1. Nb14VPt in P4/mmm, neutral Pt-on-Nb antisite (site 2 of 5), 32-atom cell: HSE06 hybrid DFT electronic DOS in a window of about ±0.4 eV centered on the Fermi energy 0.760 states/eV per atom
2. Mg4Cu2Zn in R-3m, (0001) surface, 14.1 Å film: HSE06 hybrid DFT electronic DOS in a window of about ±0.2 eV centered on the Fermi energy 0.317 states/eV per atom
3. Mg2Zn3Se4Te in #160, (11-20) surface, 4.1-Å-thick slab: r2SCAN meta-GGA E_surf 0.3 J m-2
4. TaWSi4 in #123, (110) surface, 11.4-Å-thick slab: MS0 electronic DOS in a window of about ±0.2 eV centered on the Fermi energy 0.523 states/eV per atom
5. CsTaAs2O8 in #12: DD-PBE0 calculated electronic band gap 6.6 eV
6. Ca4FeNi2C5 in #12: r2SCAN meta-GGA (remark: not the ground state) electronic DOS in a window of about ±0.4 eV centered on the Fermi energy 0.270 states/eV per atom, spin polarization around the Fermi energy -22.03 %, largest local magnetic moment (spin contribution) 2.623 μ_B
7. WV3Se8, neutral V vacancy (site 3 of 3) in a sheet, 36-atom cell: HSE06 hybrid DFT electronic DOS in a window of about ±0.4 eV centered on the Fermi energy 0.171 states/eV per atom, spin polarization around the Fermi energy -37.42 %, total magnetization of the cell 6 μ_B, largest local magnetic moment (spin contribution) 1.262 μ_B
8. AgCu8Sn3 in #5, Ag_Sn⁰ defect (next to 12 Cu), 48-atom cell, μ_i = μ_i(pure element): r2SCAN meta-GGA (remark: doubtful) formation enthalpy 0.1 eV
9. MnPd10 in #12: DFT (PBEsol) speed of sound (longitudinal, polycrystalline) 4.874 km s⁻¹, transverse wave speed c_T in a polycrystalline solid 2.302 km s⁻¹, Debye characteristic temperature from elastic data 316.6 K
10. BeZn3S2Se2 in #160: SG4 electron effective mass m* 0.16 m0
11. Mn2CoNi12 in #12: DFT (PBEsol) electronic DOS in a window of about ±0.4 eV centered on the Fermi energy 1.505 states/eV per atom, spin polarization around the Fermi energy -32.56 %, largest local magnetic moment (spin contribution) 2.056 μ_B, enthalpy of mixing ΔH_mix from the R-3m end members CoNi4 and MnNi4 5.373 meV atom⁻¹
12. Sc2Ti2CBi2, (001) thin film, around 15 Å in thickness, indices relative to the ordered structure's axes, outermost Sc exchanged for Lu: r2SCAN meta-GGA electronic DOS in a window of about ±0.2 eV centered on the Fermi energy 0.651 states/eV per atom
13. Pb5Se2Te3 in #71: r2SCAN-L calculated electronic band gap 0.8 eV
14. ZrMoN2 in #148, Mo_Zr⁰ defect (site 2 of 2), calculated in a cell of 48 atoms: DFT (PBEsol) electronic DOS in a window of about ±0.4 eV centered on the Fermi energy 0.327 states/eV per atom
15. Ga2Al3N2P3 in #1, V_P⁰ defect (site 1 of 3), calculated in a cell of 30 atoms: WC (remark: doubtful: the moment doesn't fit the electron count, so bands are partly filled on this k-mesh) total magnetization of the cell 0.566 μ_B, largest local magnetic moment (spin contribution) 0.126 μ_B
16. NiGaF6 in #148: PET-OMat-S (machine-learned potential) volume 12 A^3/atom
17. LaYO2Te in #107: DFT (PBEsol) E_f -3.0 eV atom⁻¹
18. CsSrN9 in #15: HSE06 hybrid DFT a-axis length 9.341 angstrom, b 10.25 angstrom, c 9.073 angstrom
19. Ba2Ag4SnGe3 in Amm2: DFT (PBEsol) bulk modulus 66 GPa
20. InSbS in #8: TASK hole effective mass (harmonic mean over directions) 0.574 m0
21. 1T-PdS2 in P-3m1: r2SCAN meta-GGA electronic DOS in a window of about ±0.4 eV centered on the Fermi energy 0.300 states/eV per atom
22. Cs2CaICl3 in #71: PET-MAD-S 1.6 (machine-learned potential) volume 41 A^3/atom
23. Mg8Sn2Se5STe4 in #6: SevenNet-0 (machine-learned potential) E_f -0.9 eV atom⁻¹
24. Sc3RhCo2 in #123, (101) surface, 5.9-Å-thick slab: HSE06 hybrid DFT largest local magnetic moment (spin contribution) 1.604 μ_B
25. Ti3Ta2NbRu6 in #107: r2SCAN+SOC electronic DOS in a window of about ±0.4 eV centered on the Fermi energy 1.026 states/eV per atom
26. MnFe8Pt2Pd in Pm, neutral Mn-on-Fe antisite (site 2 of 5), 24-atom cell: DFT (PBEsol) (remark: not the ground state; doubtful: the cells may differ in a second way, such as a distortion that only some of them made, so their differences needn't come from the stated change) maximum host-atom displacement Δr_max 0.190 angstrom
27. BaCu3O4 in #223: MACE-MPA-0 (machine-learned potential) E_f -1.0 eV atom⁻¹
28. In3Ga2As4Sb in #8, (010) surface, 4.2-Å-thick slab: r2SCAN meta-GGA E_surf 0.5 J m-2
29. ZrTaC2 in P3m1, Hf substituting for Ta (site 2 of 3), 1 in 9: DFT (PBEsol) electronic DOS in a window of about ±0.4 eV centered on the Fermi energy 0.261 states/eV per atom
30. Cs2PdSeTe in #8, Br_Te defect, substitution level 1/7: HSE06 hybrid DFT energy of substitution -0.1 eV
31. tetragonal barium dioxide in #139, Zr_Ba defect, substitution level 1/16: r2SCAN meta-GGA a-axis length 3.809 angstrom, c 6.834 angstrom, volumetric strain based on volume per atom -0.373 %
32. In5AlAs3Sb3 in #38, V_In⁰ defect (5-fold site), calculated in a cell of 24 atoms: DFT (PBEsol) average outward displacement of the defect's nearest neighbors -0.062 angstrom, maximum host-atom displacement Δr_max 3.261 angstrom